Q: What does r2SCAN+rVV10 give for CaCuAs (11-20) (space group #187) (6.1 Å thick layer)?
A: The N(E) within ~0.2 eV of E<sub>F</sub> is 0.118 states/eV per atom.

Q: What does DFT-r2SCAN give for La incorporated on the Hf sublattice (La<sub>Hf</sub>) (4-fold site) in Hf<sub>3</sub>Ge<sub>2</sub> (space group #127) (sublattice concentration 1/18)?
A: The N(E) within ~0.4 eV of E<sub>F</sub> is 0.602 states/eV per atom.

Task: estimate the HISS result for a (100) film of Zr<sub>2</sub>Co<sub>2</sub>Sn (around 11 Å in thickness, indices relative to the ordered structure's axes, outermost Co exchanged for Ir).
Answer: N(E) within ~0.2 eV of E<sub>F</sub> 0.501 states/eV per atom

Q: What does r2SCAN+D3(BJ) give for a sheet of AuInTe<sub>2</sub> (space group #49) (layer count 1)?
A: The formation energy is -0.15 eV per atom.